DFT results

r2SCAN+U predicts that a (1 0 0)-oriented Cu3Co3Te2O12 surface [No. 199] has a surface formation energy of 1.4 J/m^2. r²SCAN predicts that a helium interstitial defect in Cu2HgO4 [No. 88] has a binding energy (BE) of one additional He atom of -1.83 eV, a ΔV on adding one He atom of 7.7 Å^3 and a Δμ_tot of the cell upon incorporation of a single He atom of 0.00 μ_B. r2SCANh gives PbMg8Cd3S12 [No. 1] a V/N of 24 Å³ per atom. r2SCAN+rVV10 predicts that Sr2SiSe4 [No. 14] has a V/N of 28 Å³ per atom.